Calculated properties

At the HSEsol level, Nb6Si3S3TeSe2 (P31m, trigonal) (remark: doubtful: it includes the strain energy of another functional's geometry) shows an energy of mixing from Nb2SiSTe and Nb2SiSSe in the P3m1 structure of -0.181 meV/atom.